Q: What does r²SCAN give for a Ga atom (bonded to 5 O; to 6 O without the defect; 3.64 Å from the defect) at interstitial H (charge -1; as a hydroxyl; nearest metals Ga at 2.5 Å, Ga at 2.6 Å, Ga at 2.9 Å, Ga at 3.2 Å and Ga at 3.2 Å) in a-Ga2O3 (remark: not checked against measurements; a learned potential made the glass; it may ionize in a larger cell; metals trap two of the electrons; without the cell's charged background, about 0.2 eV higher per unit of positive charge; with the core hole its sign may differ)?
A: The Ga 1s binding energy shift without final-state effects, relative to the Ga average in the defect-free film is -0.27 eV and the change in the atom's initial-state Ga 1s binding energy on introducing the defect is -0.20 eV.